DFT results

formula & symmetry & functional & result \\
\hline
Al1 Ir2 Ni1 Zn2 Zr3 & Amm2 & r2SCAN & Drude plasma energy ħΩ_p 3.65 eV; rms band velocity at the Fermi level 3.35 ×10⁵ m/s; electrical resistivity times electron MFP 14.5 ×10⁻¹⁶ Ω m²; minimum unscreened plasma frequency 2.56 eV; maximum plasma frequency 5.14 eV; ρ × λ (best axis) 8.24 ×10⁻¹⁶ Ω m² \\
Ca2IrCu3 & R-3m & r2SCAN & Drude plasma energy ħΩ_p 3.80 eV; rms band velocity at the Fermi level 5.37 ×10⁵ m/s; electrical resistivity times electron MFP 19.0 ×10⁻¹⁶ Ω m²; minimum unscreened plasma frequency 3.64 eV; maximum plasma frequency 4.10 eV; ρ × λ (best axis) 16.5 ×10⁻¹⁶ Ω m² \\
YbCd2Sb2 & P-3m1 & r²SCAN+rVV10 & Drude plasma energy ħΩ_p 1.24 eV; rms band velocity at the Fermi level 3.27 ×10⁵ m/s; electrical resistivity times electron MFP 122 ×10⁻¹⁶ Ω m²; minimum unscreened plasma frequency 0.86 eV; maximum plasma frequency 1.39 eV; ρ × λ (best axis) 106 ×10⁻¹⁶ Ω m² \\
ErAl3 & Pm-3m & r2SCAN & Drude plasma energy ħΩ_p 6.22 eV; rms band velocity at the Fermi level 10.2 ×10⁵ m/s; electrical resistivity times electron MFP 13.8 ×10⁻¹⁶ Ω m² \\
Ca3 Si3 Zn2 & Cmcm & r2SCAN & Drude plasma energy ħΩ_p 2.52 eV; rms band velocity at the Fermi level 4.11 ×10⁵ m/s; electrical resistivity times electron MFP 36.4 ×10⁻¹⁶ Ω m²; minimum unscreened plasma frequency 1.60 eV; maximum plasma frequency 3.29 eV; ρ × λ (best axis) 26.0 ×10⁻¹⁶ Ω m² \\
Ag1 Ge3 Pt4 Sr2 & P-4m2 & r2SCAN & Drude plasma energy ħΩ_p 4.50 eV; rms band velocity at the Fermi level 5.86 ×10⁵ m/s; electrical resistivity times electron MFP 14.6 ×10⁻¹⁶ Ω m²; minimum unscreened plasma frequency 3.64 eV; maximum plasma frequency 4.88 eV; ρ × λ (best axis) 12.2 ×10⁻¹⁶ Ω m² \\
CaMnIrP2 & I-4m2 & r2SCAN & Drude plasma energy ħΩ_p 2.38 eV; rms band velocity at the Fermi level 3.41 ×10⁵ m/s; electrical resistivity times electron MFP 32.8 ×10⁻¹⁶ Ω m²; minimum unscreened plasma frequency 2.09 eV; maximum plasma frequency 2.51 eV; ρ × λ (best axis) 31.4 ×10⁻¹⁶ Ω m² \\
Al3 Sc2 Zr3 & Pm & r2SCAN & Drude plasma energy ħΩ_p 1.73 eV; rms band velocity at the Fermi level 1.96 ×10⁵ m/s; electrical resistivity times electron MFP 34.8 ×10⁻¹⁶ Ω m²; minimum unscreened plasma frequency 1.51 eV; maximum plasma frequency 1.96 eV; ρ × λ (best axis) 28.4 ×10⁻¹⁶ Ω m² \\
Cu1 Fr2 O2 Rb2 & C2/m & r²SCAN+rVV10 & Drude plasma energy ħΩ_p 1.49 eV; rms band velocity at the Fermi level 4.05 ×10⁵ m/s; electrical resistivity times electron MFP 92.6 ×10⁻¹⁶ Ω m²; minimum unscreened plasma frequency 0.26 eV; maximum plasma frequency 2.07 eV; ρ × λ (best axis) 50.9 ×10⁻¹⁶ Ω m² \\
Cr3 Cs1 F9 & P6/mmm & r²SCAN+U & Drude plasma energy ħΩ_p 1.90 eV; rms band velocity at the Fermi level 4.45 ×10⁵ m/s; electrical resistivity times electron MFP 61.0 ×10⁻¹⁶ Ω m²; minimum unscreened plasma frequency 0.34 eV; maximum plasma frequency 3.25 eV; ρ × λ (best axis) 20.8 ×10⁻¹⁶ Ω m² \\
As2 Cu1 Pt1 Sr1 & P4/nmm & r2SCAN & Drude plasma energy ħΩ_p 3.89 eV; rms band velocity at the Fermi level 6.80 ×10⁵ m/s; electrical resistivity times electron MFP 23.0 ×10⁻¹⁶ Ω m²; minimum unscreened plasma frequency 2.48 eV; maximum plasma frequency 4.43 eV; ρ × λ (best axis) 18.3 ×10⁻¹⁶ Ω m² \\
Ir1 Rh2 Y5 & Pbam & r2SCAN & Drude plasma energy ħΩ_p 2.39 eV; rms band velocity at the Fermi level 3.34 ×10⁵ m/s; electrical resistivity times electron MFP 30.3 ×10⁻¹⁶ Ω m²; minimum unscreened plasma frequency 2.24 eV; maximum plasma frequency 2.55 eV; ρ × λ (best axis) 27.9 ×10⁻¹⁶ Ω m² \\
Pd1 Se4 V1 & Cm & r²SCAN+rVV10 & Drude plasma energy ħΩ_p 0.89 eV; rms band velocity at the Fermi level 2.14 ×10⁵ m/s; electrical resistivity times electron MFP 145 ×10⁻¹⁶ Ω m²; minimum unscreened plasma frequency 0.79 eV; maximum plasma frequency 1.02 eV; ρ × λ (best axis) 114 ×10⁻¹⁶ Ω m² \\
Nb1 Ta2 & P-3m1 & r2SCAN & Drude plasma energy ħΩ_p 6.67 eV; rms band velocity at the Fermi level 5.07 ×10⁵ m/s; electrical resistivity times electron MFP 5.95 ×10⁻¹⁶ Ω m²; minimum unscreened plasma frequency 6.66 eV; maximum plasma frequency 6.67 eV; ρ × λ (best axis) 5.94 ×10⁻¹⁶ Ω m² \\
Ag1 Au6 Cu2 & C2/m & r2SCAN & Drude plasma energy ħΩ_p 7.73 eV; rms band velocity at the Fermi level 11.7 ×10⁵ m/s; electrical resistivity times electron MFP 9.95 ×10⁻¹⁶ Ω m²; minimum unscreened plasma frequency 7.08 eV; maximum plasma frequency 8.12 eV; ρ × λ (best axis) 9.16 ×10⁻¹⁶ Ω m² \\
CaAg2Al & Pnma & r2SCAN & Drude plasma energy ħΩ_p 3.32 eV; rms band velocity at the Fermi level 5.26 ×10⁵ m/s; electrical resistivity times electron MFP 25.8 ×10⁻¹⁶ Ω m²; minimum unscreened plasma frequency 2.23 eV; maximum plasma frequency 4.21 eV; ρ × λ (best axis) 17.4 ×10⁻¹⁶ Ω m² \\
In1 La3 Mg3 Pd2 & P-62m & r2SCAN & Drude plasma energy ħΩ_p 3.20 eV; rms band velocity at the Fermi level 4.14 ×10⁵ m/s; electrical resistivity times electron MFP 21.1 ×10⁻¹⁶ Ω m²; minimum unscreened plasma frequency 2.34 eV; maximum plasma frequency 4.44 eV; ρ × λ (best axis) 11.3 ×10⁻¹⁶ Ω m² \\
Ca1 Cu1 In6 & P4/mmm & r2SCAN & Drude plasma energy ħΩ_p 4.87 eV; rms band velocity at the Fermi level 8.63 ×10⁵ m/s; electrical resistivity times electron MFP 19.4 ×10⁻¹⁶ Ω m²; minimum unscreened plasma frequency 4.48 eV; maximum plasma frequency 5.06 eV; ρ × λ (best axis) 18.8 ×10⁻¹⁶ Ω m² \\
CaAgZn11 & C2/m & r2SCAN & Drude plasma energy ħΩ_p 6.11 eV; rms band velocity at the Fermi level 8.02 ×10⁵ m/s; electrical resistivity times electron MFP 11.5 ×10⁻¹⁶ Ω m²; minimum unscreened plasma frequency 5.49 eV; maximum plasma frequency 6.90 eV; ρ × λ (best axis) 10.0 ×10⁻¹⁶ Ω m² \\
Al1 Fe1 Sc1 & Amm2 & r2SCAN & Drude plasma energy ħΩ_p 2.37 eV; rms band velocity at the Fermi level 3.06 ×10⁵ m/s; electrical resistivity times electron MFP 29.3 ×10⁻¹⁶ Ω m²; minimum unscreened plasma frequency 2.08 eV; maximum plasma frequency 2.58 eV; ρ × λ (best axis) 24.4 ×10⁻¹⁶ Ω m² \\
Ga1 In1 Rh1 & Pnma & r2SCAN & Drude plasma energy ħΩ_p 4.75 eV; rms band velocity at the Fermi level 6.97 ×10⁵ m/s; electrical resistivity times electron MFP 15.8 ×10⁻¹⁶ Ω m²; minimum unscreened plasma frequency 3.79 eV; maximum plasma frequency 6.06 eV; ρ × λ (best axis) 10.2 ×10⁻¹⁶ Ω m² \\
Mn1 Ru6 Ti5 & Immm & r2SCAN & Drude plasma energy ħΩ_p 3.90 eV; rms band velocity at the Fermi level 3.96 ×10⁵ m/s; electrical resistivity times electron MFP 16.0 ×10⁻¹⁶ Ω m²; minimum unscreened plasma frequency 3.68 eV; maximum plasma frequency 4.01 eV; ρ × λ (best axis) 14.5 ×10⁻¹⁶ Ω m² \\
Mg3 Pt12 Ti1 & P4/mmm & r2SCAN & Drude plasma energy ħΩ_p 4.57 eV; rms band velocity at the Fermi level 3.96 ×10⁵ m/s; electrical resistivity times electron MFP 10.2 ×10⁻¹⁶ Ω m²; minimum unscreened plasma frequency 3.76 eV; maximum plasma frequency 4.93 eV; ρ × λ (best axis) 8.79 ×10⁻¹⁶ Ω m² \\
Mg3NiAl3Ge2 & P-62m & r2SCAN & Drude plasma energy ħΩ_p 4.30 eV; rms band velocity at the Fermi level 8.34 ×10⁵ m/s; electrical resistivity times electron MFP 23.5 ×10⁻¹⁶ Ω m²; minimum unscreened plasma frequency 3.53 eV; maximum plasma frequency 5.51 eV; ρ × λ (best axis) 15.5 ×10⁻¹⁶ Ω m² \\